Computed values

When an O atom (bonded to 1 In, 1 Ga and 2 Zn; 1.99 Å from the defect) at an O vacancy (charge +2; the missing O was bonded to 1 In and 2 Ga; nearest metals Ga at 1.6 Å, Ga at 2.1 Å, In at 2.3 Å, In at 3.3 Å and Zn at 3.6 Å) in a-InGaZnO4 (cooling rate 270 K/ps) is calculated with r²SCAN (remark: not checked against measurements; a learned potential made the glass; includes a lasting rearrangement of the glass; without the cell's charged background, about 0.2 eV higher per unit of positive charge; with the core hole its sign may differ), the initial-state O 1s core-level binding energy shift relative to the O average in the defect-free film is 0.55 eV and the initial-state chemical shift of the O 1s XPS binding energy from the same atom's defect-free value is 0.48 eV.